[DFT-HSE06] In_Hf near the a-HfO2/a-In3GaZn2O8 interface, layer: amorphous HfO2, distance from interface 1: 5.7 Å, bonded atoms: 6 O (remark: one site in one model; one charge is only metastable; the glass itself may hold the carrier; this method missed its lab check; includes rebonding): vertical charge transition level above the VBM of amorphous In3GaZn2O8 (charge 0 → -1) = 1.06 eV, ionic relaxation energy in charge state -1 after a vertical transition from charge state 0 = 1.30 eV, mass-weighted distortion ΔQ (0/-1) = 3.9 amu^½ Å